[HSE06-D3(BJ)//r²SCAN+rVV10] (111) SrF2 surface, reaction Sr(NMe2)* + F* + HNMe2(g) → Sr(NMe2)2* + HF(g) at a top Sr atom (originally bonded to 7 F), A = 1.29 nm² per surface cell (remark: not checked against measurements): ligand-uptake reaction energy = 2.08 eV
[rev-vdW-DF2] bare buckled-dimer Ge(100)-p(2×2) surface, band of the Ge-Si stretch of Si bonded to three C and Ge (mixed with the motion of the slab's own bonds; one mode per cell) at the reacting site after the step SiMe3(NMe2) → SiMe3* + NMe2*, A_cell = 1.3 nm² (remark: the product may have lower forms): harmonic frequency = 331 1/cm
[BEEF-vdW on rev-vdW-DF2 geometries] clean rutile TiO2(110), ordered monolayer of the sulfonic acid C8H18O3S (R-SO3H → RSO3* + H*, R = octyl, H* on a surface anion), 2.61 molecules/nm², 1 per cell (remark: not checked against measurements; sensitive to the slab's thickness): reaction energy per molecule relative to the uncoated surface and gas-phase molecules (negative = favorable) = -2.20 eV
[r²SCAN] amorphous In-Ga-Zn oxide (In:Ga:Zn = 3:1:1), In atom (neighbours O at 2.06, 2.09, 2.10, 2.12 and 2.18 Å; nearest metal In at 3.19 Å; 2.17 Å from the defect) at an O vacancy with one H 2.9 Å away (charge 0; as H on metal; the missing O was bonded to 2 In, 1 Ga and 1 Zn; the metals nearest to the vacant site are Ga at 1.6 Å, In at 2.2 Å, In at 2.3 Å, Zn at 2.4 Å and Ga at 3.2 Å) (remark: not checked against measurements; a learned potential made the glass; the structure isn't a minimum in HSE06; it may ionize in a larger cell; this method's Ga and In couplings were 30 to 70% too small in two measured radicals; the isotropic part lacks core polarization; this form is never the stable one in HSE06): ¹¹⁵In isotropic hyperfine coupling constant = 77.8 MHz, ¹¹⁵In hyperfine coupling tensor principal component (smallest in magnitude) = 71.2 MHz, ¹¹⁵In A-tensor principal value (middle by absolute value) = 73.2 MHz, ¹¹⁵In hyperfine coupling tensor principal component (largest in magnitude) = 89.1 MHz